{"compound": "ZrNi4P2", "space_group": "P42/mnm", "system": "r2SCAN structure", "method": "HSE06 + Boltzmann transport with a constant mean free path", "remark": "not checked against measurements", "transverse orbital magnetoresistance Δρ/ρ (averaged over three axes, with field times mean free path at 100 T nm) [%]": 1.9, "transverse orbital magnetoresistance Δρ/ρ (averaged over three axes, with field times mean free path at 1000 T nm) [%]": 45, "longitudinal orbital magnetoresistance Δρ/ρ (averaged over three axes, with field times mean free path at 100 T nm) [%]": 0.64, "longitudinal orbital magnetoresistance Δρ/ρ (averaged over three axes, with field times mean free path at 1000 T nm) [%]": 9.9}
{"compound": "gamma-TiH", "space_group": "P4_2/mmc", "system": "r2SCAN lattice parameters and atomic positions", "method": "LAK + Boltzmann transport with a constant mean free path", "remark": "not checked against measurements; the lattice has imaginary phonons at 295 K in one or more functionals", "transverse orbital magnetoresistance Δρ/ρ (averaged over three axes, with field times mean free path at 100 T nm) [%]": 1.2, "transverse orbital magnetoresistance Δρ/ρ (averaged over three axes, with field times mean free path at 1000 T nm) [%]": 40, "longitudinal orbital magnetoresistance Δρ/ρ (averaged over three axes, with field times mean free path at 100 T nm) [%]": 0.17, "longitudinal orbital magnetoresistance Δρ/ρ (averaged over three axes, with field times mean free path at 1000 T nm) [%]": 5.4}
{"compound": "V2P", "space_group": "Pnma", "system": "geometry optimized at the r²SCAN level, axis convention b < a < c", "method": "r2SCAN + Boltzmann transport with a constant mean free path", "remark": "not checked against measurements", "transverse orbital magnetoresistance Δρ/ρ (averaged over three axes, with field times mean free path at 100 T nm) [%]": 2.4, "transverse orbital magnetoresistance Δρ/ρ (averaged over three axes, with field times mean free path at 1000 T nm) [%]": 50, "longitudinal orbital magnetoresistance Δρ/ρ (averaged over three axes, with field times mean free path at 100 T nm) [%]": 1.3, "longitudinal orbital magnetoresistance Δρ/ρ (averaged over three axes, with field times mean free path at 1000 T nm) [%]": 23}
{"compound": "BaAu2", "space_group": "P6/mmm", "system": "r2SCAN lattice parameters and atomic positions", "method": "r2SCAN with spin–orbit coupling + Boltzmann transport with a constant mean free path", "remark": "not checked against measurements", "transverse orbital magnetoresistance Δρ/ρ (averaged over three axes, with field times mean free path at 100 T nm) [%]": 1.2, "transverse orbital magnetoresistance Δρ/ρ (averaged over three axes, with field times mean free path at 1000 T nm) [%]": 43, "longitudinal orbital magnetoresistance Δρ/ρ (averaged over three axes, with field times mean free path at 100 T nm) [%]": 0.56, "longitudinal orbital magnetoresistance Δρ/ρ (averaged over three axes, with field times mean free path at 1000 T nm) [%]": 10}
{"compound": "B2 PdCu", "space_group": "Pm-3m", "system": "r2SCAN lattice parameters and atomic positions", "method": "HSE06 + Boltzmann transport with a constant mean free path", "remark": "not checked against measurements", "transverse orbital magnetoresistance Δρ/ρ (averaged over three axes, with field times mean free path at 100 T nm) [%]": 0.20, "transverse orbital magnetoresistance Δρ/ρ (averaged over three axes, with field times mean free path at 1000 T nm) [%]": 11, "longitudinal orbital magnetoresistance Δρ/ρ (averaged over three axes, with field times mean free path at 100 T nm) [%]": 0.028, "longitudinal orbital magnetoresistance Δρ/ρ (averaged over three axes, with field times mean free path at 1000 T nm) [%]": 1.1}
{"compound": "CaBe2Ge2-type LaIr2Si2", "system": "r2SCAN lattice parameters and atomic positions", "method": "HSE06 + Boltzmann transport with a constant mean free path", "remark": "not checked against measurements", "transverse orbital magnetoresistance Δρ/ρ (averaged over three axes, with field times mean free path at 100 T nm) [%]": 0.68, "transverse orbital magnetoresistance Δρ/ρ (averaged over three axes, with field times mean free path at 1000 T nm) [%]": 24, "longitudinal orbital magnetoresistance Δρ/ρ (averaged over three axes, with field times mean free path at 100 T nm) [%]": 0.19, "longitudinal orbital magnetoresistance Δρ/ρ (averaged over three axes, with field times mean free path at 1000 T nm) [%]": 4.1}
{"compound": "LiCaGe2", "space_group": "Pnma", "system": "geometry optimized at the r²SCAN level, axis convention b < a < c", "method": "r2SCAN + Boltzmann transport with a constant mean free path", "remark": "not checked against measurements", "transverse orbital magnetoresistance Δρ/ρ (averaged over three axes, with field times mean free path at 100 T nm) [%]": 0.54, "transverse orbital magnetoresistance Δρ/ρ (averaged over three axes, with field times mean free path at 1000 T nm) [%]": 20, "longitudinal orbital magnetoresistance Δρ/ρ (averaged over three axes, with field times mean free path at 100 T nm) [%]": 0.20, "longitudinal orbital magnetoresistance Δρ/ρ (averaged over three axes, with field times mean free path at 1000 T nm) [%]": 5.6}
{"compound": "Li5Ni3N3", "space_group": "P-62m", "system": "r2SCAN structure", "method": "LAK + Boltzmann transport with a constant mean free path", "remark": "not checked against measurements", "transverse orbital magnetoresistance Δρ/ρ (averaged over three axes, with field times mean free path at 100 T nm) [%]": 1.4, "transverse orbital magnetoresistance Δρ/ρ (averaged over three axes, with field times mean free path at 1000 T nm) [%]": 70, "longitudinal orbital magnetoresistance Δρ/ρ (averaged over three axes, with field times mean free path at 100 T nm) [%]": 0.96, "longitudinal orbital magnetoresistance Δρ/ρ (averaged over three axes, with field times mean free path at 1000 T nm) [%]": 36}
{"compound": "CaAuBi", "space_group": "P6_3mc", "system": "r2SCAN lattice parameters and atomic positions", "method": "r2SCAN + Boltzmann transport with a constant mean free path", "remark": "not checked against measurements; without dispersion, so weakly bound layers or chains may lie too far apart; its Fermi surface is small, so slight doping could change this greatly", "transverse orbital magnetoresistance Δρ/ρ (averaged over three axes, with field times mean free path at 100 T nm) [%]": 6.8, "transverse orbital magnetoresistance Δρ/ρ (averaged over three axes, with field times mean free path at 1000 T nm) [%]": 170, "longitudinal orbital magnetoresistance Δρ/ρ (averaged over three axes, with field times mean free path at 100 T nm) [%]": 2.9, "longitudinal orbital magnetoresistance Δρ/ρ (averaged over three axes, with field times mean free path at 1000 T nm) [%]": 25}
{"compound": "ScPtZn", "space_group": "Cmcm", "system": "r2SCAN structure, axes a < c < b", "method": "PBEsol + Boltzmann transport with a constant mean free path", "remark": "not checked against measurements", "transverse orbital magnetoresistance Δρ/ρ (averaged over three axes, with field times mean free path at 100 T nm) [%]": 1.7, "transverse orbital magnetoresistance Δρ/ρ (averaged over three axes, with field times mean free path at 1000 T nm) [%]": 37, "longitudinal orbital magnetoresistance Δρ/ρ (averaged over three axes, with field times mean free path at 100 T nm) [%]": 0.73, "longitudinal orbital magnetoresistance Δρ/ρ (averaged over three axes, with field times mean free path at 1000 T nm) [%]": 19}
{"compound": "LaIn3", "space_group": "Pm-3m", "system": "r2SCAN lattice parameters and atomic positions", "method": "LAK + Boltzmann transport with a constant mean free path", "remark": "not checked against measurements", "transverse orbital magnetoresistance Δρ/ρ (averaged over three axes, with field times mean free path at 100 T nm) [%]": 1.7, "transverse orbital magnetoresistance Δρ/ρ (averaged over three axes, with field times mean free path at 1000 T nm) [%]": 39, "longitudinal orbital magnetoresistance Δρ/ρ (averaged over three axes, with field times mean free path at 100 T nm) [%]": 1.3, "longitudinal orbital magnetoresistance Δρ/ρ (averaged over three axes, with field times mean free path at 1000 T nm) [%]": 24}
{"compound": "NbSe3", "space_group": "P2_1/m", "system": "geometry optimized at the r²SCAN level, axis convention b < a < c", "method": "LAK + Boltzmann transport with a constant mean free path", "remark": "not checked against measurements; without dispersion, so weakly bound layers or chains may lie too far apart", "transverse orbital magnetoresistance Δρ/ρ (averaged over three axes, with field times mean free path at 100 T nm) [%]": 2.9, "transverse orbital magnetoresistance Δρ/ρ (averaged over three axes, with field times mean free path at 1000 T nm) [%]": 170, "longitudinal orbital magnetoresistance Δρ/ρ (averaged over three axes, with field times mean free path at 100 T nm) [%]": 1.1, "longitudinal orbital magnetoresistance Δρ/ρ (averaged over three axes, with field times mean free path at 1000 T nm) [%]": 26}